Simulation summary

| crystal | space group | method | shear modulus (Hill average) [GPa] | Young's modulus (Hill average) [GPa] | largest spin moment on one atom [μB] | Poisson's ratio (Hill average) | longitudinal speed of sound in a polycrystal [km/s] | transverse speed of sound in a polycrystal [km/s] |
|---|---|---|---|---|---|---|---|---|
| HfV2O6 | C2/m, No. 12 | PBEsol | 37.24 | 100.5 | 0.760 | 0.350 | 5.635 | 2.709 |